Computed values

compound; symmetry; functional; result
CaRhTeO6; P312; r2SCAN+rVV10; bulk modulus 117 GPa
ScTaO4 (scandium tantalate); I4_1md, #109; DFT-r2SCAN; "density 6.76 g/cm³; energy above competing phases 28 meV/atom; cohesive energy 7.34 eV/atom"
CuNbZr; P4/nmm, #129; DFT-r2SCAN; energy of formation -0.07 eV/atom
Bi3In5Se12; Ia-3d, #230; r2SCAN+rVV10; net moment 0.00 μB/atom
Hf5Pt; P4/mmm, #123; r2SCAN+rVV10; "shear modulus 48 GPa; Young's modulus 128 GPa"
AgNY3 (110) surface; Pm-3m, #221; DFT-r2SCAN; work function 2.65 eV
TlBiS2; R-3m; DFT-HSE06; energy of formation -0.42 eV/atom
CoOSSr; P6_3mc, #186; r2SCAN+rVV10; bulk modulus 74 GPa